r²SCAN run on (0 0 1) bct Sn surface in I4/mmm, 21.9 Å film finished: work function = 4.2 eV; vs experiment: Sn (I41/amd): work function 4.38 eV (average of many determinations)
SevenNet-l3i5 (machine-learned potential) run on (10-10) In3Ga4Ge2 surface in P-62m, 18.8 Å film finished: surface energy = 0.3 J/m²
rVV10 run on Pt4S3Se5 in Pm, two-dimensional (2D) nanosheet, 2 layers (remark: doubtful) finished: ionization energy = 5.3 eV
PBEsol run on RbBeI3 in C2/m finished: elastic Debye temperature = 105.3 K
PBEsol run on KNaSrCaBr6 in R3 finished: bulk modulus = 21 GPa
rVV10+SOC run on NpOI in P4/nmm (remark: doubtful) finished: density of states within about 0.2 eV of the Fermi level = 1.261 states/eV per atom
mBEEF run on TbAg2Si2 in I4/mmm finished: magnetic moment = 1.2 μB per atom
r²SCAN run on La3BiSe2 in P-3m1, (10-10) surface, 11.4 Å film finished: mean distance to the nearest neighbour = 3.002 Å, distance between the film's outermost nuclei = 9.908 Å, shortest distance between two atoms = 2.894 Å
HSE06 run on Zr3TiO8 in Cmmm, Bi dopant on a Zr site (site 1 of 2), 1 in 6 (remark: doubtful) finished: net spin moment of the cell = 0.000 μB, largest spin moment on one atom = 0.000 μB
HSE06 run on InGa4NAs4 in Cm, neutral antisite In on the Ga sublattice (site 1 of 4), 30-atom cell finished: calculated gap between filled and empty levels = 0.099 eV
r²SCAN run on MgInBi in F-43m, neutral Bi-on-In antisite, 24-atom cell finished: calculated gap between filled and empty levels = 0.000 eV
r²SCAN run on (1 1 0) TiRh4Al5 surface in P4/mmm, 4.2 Å film finished: mean distance to the nearest neighbour = 2.529 Å, distance between the film's outermost nuclei = 2.109 Å, shortest distance between two atoms = 2.474 Å
HSEsol run on Ru2Rh3Pt4 in C2/m, (100) surface, 21.8 Å film (remark: doubtful: it includes the strain energy of another functional's geometry) finished: surface energy = 3.3 J/m²
r²SCAN+rVV10 run on Mn2GeBr6 in C2/m, two-dimensional (2D) nanosheet, 1 layer finished: cleavage energy = 0.2 J/m²
BEEF-vdW run on (0 1 0) Ta5Pt surface in Cmmm, 20.2 Å film finished: calculated band gap = 0.0 eV
PET-OMAD-S (machine-learned potential) run on TaNb2Ge2 in P4/mbm, As dopant on a Ge site, 1 in 12 finished: substitution energy = 0.1 eV
PBEsol run on (0001) TaZn3 surface in P6_3/mmc, 20.0 Å film finished: work function = 4.3 eV
PBEsol run on LuScMn2Ru2Si4 in C222 finished: volume = 15 Å³ per atom
r²SCAN run on Hf2TaNbGe2 in Immm, (100) surface, 5.7 Å film finished: mean distance to the nearest neighbour = 2.722 Å, distance between the film's outermost nuclei = 3.908 Å, shortest distance between two atoms = 2.673 Å
PBEsol run on (1 1 0) MnFeAs surface in F-43m, 9.6 Å film (remark: doubtful) finished: mean distance to the nearest neighbour = 2.285 Å, distance between the film's outermost nuclei = 7.873 Å, shortest distance between two atoms = 2.138 Å
MACE-MPA-0 (machine-learned potential) run on La2Cu2Al5Ga in Amm2 finished: shear modulus (Hill average) = 51.09 GPa, Young's modulus (Hill average) = 125.8 GPa, highest zone-centre vibration of the computed cell = 313.5 cm⁻¹, energy of mixing from LaCuGa3 and LaCuAl3 in the I4mm structure = -19.16 meV/atom, Poisson's ratio (Hill average) = 0.232, longitudinal speed of sound in a polycrystal = 5.333 km/s
TASK run on LiO in Pnma, (110) surface, 7.9 Å film finished: ionization energy = 4.5 eV
HSE06 run on Mg3Y3PtPd2 in P31m, Sn dopant on a Mg site, 1 in 9 finished: substitution energy = -0.9 eV
optB88-vdW run on Cu2ZnSnSe4 in I-42m, Re substituting for Sn, 1 in 5 (remark: doubtful: the moment doesn't fit the electron count, so bands are partly filled on this k-mesh) finished: calculated gap between filled and empty levels = 0.000 eV